[LDA] ScAlO3 (space group R32), -1.5% biaxial strain in the (10-10) plane: computed band gap = 4.16 eV
[MACE-MPA-0 (machine-learned potential)] InB4Ge (space group Pmmm): volume = 11.1 Å³/atom
[GW (G0W0 from LDA)] ReO3-type AlF3, +1.5% uniaxial strain along [001]: computed smallest direct gap = 13.21 eV; vs observed: unstrained AlF3 (R-3c): band gap 11.0 eV (approximate value)
[GGA-PBEsol] scandium copper gallium oxide ScCu2GaO4 (space group P-3m1) (remark: without LO-TO splitting): highest zone-center phonon frequency = 744 cm-1
[SevenNet-l3i5 (machine-learned potential)] NiW intermetallic (space group P4/mmm): volume = 13.3 Å³/atom
[GGA-PBEsol] palladium nickel silicide PdNiSi2 (space group Pmc2_1), -1.6% uniaxial strain along [100]: lattice constant a = 3.322 Å, lattice constant b = 5.887 Å, lattice constant c = 5.372 Å, density = 6.997 g/cm³, mean distance to the nearest neighbour = 2.327 Å, shortest distance from Si to its first shell of neighbours = 2.301 Å
[GGA-PBEsol] barium strontium hafnium oxide BaSr2Hf3O9 (space group P4/mmm): mean electron effective mass = 0.46 m_e
[rSCAN] sodium palladium carbide Na2PdC2 (space group P-3m1): hole mass (harmonic mean over directions) = 0.763 m_e
[r²SCAN] Cd6Se5Te (space group Cm), +2.25% biaxial strain in the (010) plane: volume = 30.6 Å³/atom
[PET-OMat-S (machine-learned potential)] NiCu2Sn intermetallic (space group P-6m2) (remark: without LO-TO splitting): highest zone-center phonon frequency = 282 cm-1
[PBE+U] lanthanum yttrium vanadium oxide La3YV4O16 (space group C222): lattice constant a = 6.543 Å, lattice constant b = 10.51 Å, lattice constant c = 10.57 Å
[SevenNet-l3i5 (machine-learned potential)] Sr2AlNbO6 (space group P4/mmm): lowest optical phonon at the zone centre (negative if imaginary) = -38.01 cm⁻¹
[GGA-PBE] ordered W0.5Mo0.5 (space group Cmmm), +2% biaxial strain in the (100) plane, other dimensions held: lowest optical phonon at the zone centre (negative if imaginary) = 125.5 cm⁻¹
[GGA-PBE] epsilon-Ti2N (space group P42/mnm): resistivity times mean free path, ρλ (along c) = 7.600 10⁻¹⁶ Ω m²
[PBE+D3(BJ)] wurtzite AlN (space group P63mc): lowest optical phonon at the zone centre (negative if imaginary) = 237.1 cm⁻¹, mean electronic relative permittivity = 4.500; vs observed: electronic permittivity 4.6
[SevenNet-l3i5 (machine-learned potential)] ScLaBiFeO6 (space group R3) (remark: not the ground state): volume = 13.3 Å³/atom